Computed values

- SrNi2Si2N (I4/mmm), Ca atom occupying a Sr lattice site, 1 out of 5: vdW-DF electronic DOS in a window of about ±0.4 eV centered on the Fermi energy 0.351 states/eV per atom
- Sc5Pt4Sn (P4/mmm), Zr atom occupying a Sc lattice site (site 3 of 3), 1 out of 20: DFT (PBEsol) electronic DOS in a window of about ±0.4 eV centered on the Fermi energy 0.696 states/eV per atom
- In7Sn5 (Pmm2), Al atom occupying a Sn lattice site (next to 6 In and 6 Sn), with 10% aluminum: DFT (PBEsol) (remark: doubtful) electronic DOS in a window of about ±0.4 eV centered on the Fermi energy 0.424 states/eV per atom
- Cu (Fm-3m), substitutional vanadium atom, with 3.7% vanadium: r2SCAN meta-GGA electronic DOS in a window of about ±0.4 eV centered on the Fermi energy 0.363 states/eV per atom, spin polarization near the Fermi level 14.57 %, net spin magnetic moment per cell 2.844 μB, maximum local spin moment 2.125 μB
- NbW3Se5Te3 (Cm), neutral vacant Te site (site 3 of 3), supercell of 24 atoms: r2SCAN+SOC electronic DOS in a window of about ±0.4 eV centered on the Fermi energy 0.356 states/eV per atom
- TaNb4Se2S2 (C2/m): GFN1-xTB (tight binding) electronic DOS in a window of about ±0.4 eV centered on the Fermi energy 1.362 states/eV per atom
- PdAu4In2 (Cmmm), neutral Pd-on-In antisite defect, supercell of 28 atoms: r2SCAN meta-GGA electronic DOS in a window of about ±0.4 eV centered on the Fermi energy 0.344 states/eV per atom
- LaRuRhAs2 (I-4m2), neutral Rh vacancy, 25-atom cell: r2SCAN meta-GGA electronic DOS in a window of about ±0.4 eV centered on the Fermi energy 0.514 states/eV per atom
- CaPd2Ag4 (I4/mmm): DFT (PBEsol) electronic DOS in a window of about ±0.4 eV centered on the Fermi energy 0.343 states/eV per atom
- Y4AlSe2 (Cmcm): optPBE-vdW electronic DOS in a window of about ±0.4 eV centered on the Fermi energy 0.706 states/eV per atom
- Rh2AgSi (P4/mmm): DFT (PBEsol) electronic DOS in a window of about ±0.4 eV centered on the Fermi energy 0.486 states/eV per atom
- NbFeCo4 (F-43m), neutral Co vacancy, 24-atom cell: DFT (PBEsol) electronic DOS in a window of about ±0.4 eV centered on the Fermi energy 1.253 states/eV per atom, spin polarization near the Fermi level -55.83 %, net spin magnetic moment per cell 25.84 μB, maximum local spin moment 2.597 μB
- FeNi7 (P4/mmm), neutral vacant Ni site (site 2 of 3), supercell of 32 atoms: r2SCAN meta-GGA electronic DOS in a window of about ±0.4 eV centered on the Fermi energy 0.926 states/eV per atom, spin polarization near the Fermi level -69.07 %, net spin magnetic moment per cell 31.41 μB, maximum local spin moment 3.192 μB
- CaTiIr2Ge (I-4m2), neutral vacant Ir site, supercell of 25 atoms: DFT-LDA electronic DOS in a window of about ±0.4 eV centered on the Fermi energy 0.741 states/eV per atom
- Sr2NiGe (R3m), Al atom occupying a Ge lattice site, 1 out of 7: BLYP electronic DOS in a window of about ±0.4 eV centered on the Fermi energy 0.794 states/eV per atom
- Sc2InSe (P6_3/mmc): optPBE-vdW electronic DOS in a window of about ±0.4 eV centered on the Fermi energy 0.621 states/eV per atom